DFT results

Calculations on a Zn atom (bonded to 4 O; 3.77 Å from the defect) at an O vacancy holding one H (charge +1; as H on metal; the missing O was bonded to 1 In, 1 Ga and 2 Zn; nearest metals Ga at 1.9 Å, Zn at 2.0 Å, Zn at 2.4 Å, In at 2.8 Å and Zn at 3.6 Å) in amorphous In-Ga-Zn oxide (In:Ga:Zn = 1:3:6) with HSE06 on r²SCAN geometries (remark: such values missed their lab check; a learned potential made the glass) yield a ⁶⁷Zn NMR quadrupolar coupling parameter C_Q of -16.2 MHz. Calculations on a Zn atom (bonded to 4 O at 1.95 to 2.09 Å) in amorphous InGaZnO4 of low density (4.75 g/cm³) (defect-free, quenched sample 5) with HSE06 on r²SCAN geometries (remark: such values missed their lab check; a learned potential made the glass) yield a ⁶⁷Zn NMR quadrupolar coupling parameter C_Q of 23.1 MHz. With HSE06 on r²SCAN geometries, we obtain for a Zn atom (bonded to 4 O at 1.86 to 2.10 Å) in In-Ga-Zn oxide (amorphous, 1:1:4 metal atomic ratio) (quenched, defect-free, sample ID 1) (remark: such values missed their lab check; a learned potential made the glass; the sign means little, as η is near 1) a ⁶⁷Zn NMR quadrupolar coupling parameter C_Q of 21.3 MHz. With r2SCAN, we obtain for a Zn atom (neighbours O at 1.93, 2.00 and 2.02 Å; H at 1.70 Å; nearest metal Zn at 2.72 Å; 1.7 Å from the defect) at an O vacancy holding one H (charge -1; as H on metal; the missing O was bonded to 1 In, 1 Ga and 1 Zn; nearest metals Zn at 1.9 Å, In at 2.2 Å, Ga at 2.4 Å, Ga at 3.0 Å and Ga at 3.4 Å) in amorphous In-Ga-Zn oxide (In:Ga:Zn = 2:1:1) (remark: such values missed their lab check; a learned potential made the glass; metals trap two of the electrons, and in HSE06 such forms are almost never as stable as charge +1; includes a lasting rearrangement of the glass) a ⁶⁷Zn NMR quadrupolar coupling parameter C_Q of 18.3 MHz and a η (EFG) of 0.88. Calculations on a Zn atom (bonded to 4 O; 3.17 Å from the defect) at an O vacancy (charge 0; the missing O was bonded to 1 Ga and 2 Zn; nearest metals Ga at 1.5 Å, Zn at 1.6 Å, Zn at 1.7 Å, Zn at 3.2 Å and Ga at 3.3 Å) in amorphous In-Ga-Zn oxide (In:Ga:Zn = 1:1:2) with r2SCAN (remark: such values missed their lab check; a learned potential made the glass) yield a ⁶⁷Zn NMR quadrupolar coupling parameter C_Q of -24.4 MHz and a η (EFG) of 0.24. With r2SCAN, we obtain for a Zn atom (bonded to 4 O; 3.72 Å from the defect) at interstitial H (charge -1; as H on metal; nearest metals In at 1.8 Å, Zn at 1.9 Å, In at 2.3 Å, Ga at 2.5 Å and Zn at 3.4 Å) in amorphous In-Ga-Zn oxide (In:Ga:Zn = 5:1:3) (remark: such values missed their lab check; a learned potential made the glass; usually not the lowest form at this charge) a ⁶⁷Zn NMR quadrupolar coupling parameter C_Q of 9.7 MHz and a η (EFG) of 0.89. Calculations on a Zn atom (bonded to 4 O; 3.44 Å from the defect) at an O vacancy holding one H (charge -1; as H on metal; the missing O was bonded to 2 In and 2 Zn; nearest metals Zn at 1.8 Å, In at 2.0 Å, In at 2.3 Å, Zn at 2.4 Å and Zn at 3.3 Å) in amorphous In-Zn-O with In:Zn = 1:3 with HSE06 on r²SCAN geometries (remark: such values missed their lab check; a learned potential made the glass; it may ionize in a larger cell; metals trap two of the electrons, and in HSE06 such forms are almost never as stable as charge +1) yield a ⁶⁷Zn NMR quadrupolar coupling parameter C_Q of -17.6 MHz. Calculations on a Zn atom (bonded to 5 O at 1.95 to 2.34 Å) in amorphous In-Ga-Zn oxide (In:Ga:Zn = 5:1:6) (defect-free, quenched sample 1) with r2SCAN (remark: such values missed their lab check; a learned potential made the glass) yield a ⁶⁷Zn NMR quadrupolar coupling parameter C_Q of -20.3 MHz and a η (EFG) of 0.31. With r²SCAN with semicore states, we obtain for a Zn atom (bonded to 4 O at 1.89 to 2.04 Å) in amorphous In-Zn-O with In:Zn = 1:2 (quenched, defect-free, sample ID 1) (remark: such values missed their lab check; a learned potential made the glass) a ⁶⁷Zn NMR quadrupolar coupling parameter C_Q of -18.8 MHz. With HSE06 on r²SCAN geometries, we obtain for a Zn atom (bonded to 3 O; to 4 O without the defect; 2.42 Å from the defect) at an O vacancy (charge +2; the missing O was bonded to 1 Ga and 3 Zn; nearest metals Zn at 2.3 Å, Zn at 2.4 Å, Ga at 2.7 Å, Zn at 2.7 Å and Zn at 3.2 Å) in amorphous Ga-Zn-O with Ga:Zn = 1:5 (remark: such values missed their lab check; a learned potential made the glass) a ⁶⁷Zn NMR quadrupolar coupling parameter C_Q of 57.6 MHz.